According to DFT-r2SCAN, RuCuGa2 [Cmme] has a mean atoms-in-molecules (AIM) charge on Ru of -0.62 e, a mean atoms-in-molecules (AIM) charge on Cu of -0.09 e and a mean atoms-in-molecules (AIM) charge on Ga of 0.35 e.
According to DFT-r2SCAN, MgTi4Zn5 [P4/mmm] has a mean atoms-in-molecules (AIM) charge on Mg of 1.51 e, a mean atoms-in-molecules (AIM) charge on Ti of 1.03 e and a mean atoms-in-molecules (AIM) charge on Zn of -1.12 e.
At the r²SCAN+U+rVV10 level, TiNbI6 [C2/m] shows a mean atoms-in-molecules (AIM) charge on Ti of 1.59 e, a mean atoms-in-molecules (AIM) charge on Nb of 1.44 e and a mean atoms-in-molecules (AIM) charge on I of -0.51 e.
According to r²SCAN+U, Ni2PdNpO8 [Cmmm] has a mean atoms-in-molecules (AIM) charge on Ni of 1.47 e, a mean atoms-in-molecules (AIM) charge on Pd of 1.61 e, a mean atoms-in-molecules (AIM) charge on Np of 2.85 e and a mean atoms-in-molecules (AIM) charge on O of -0.93 e.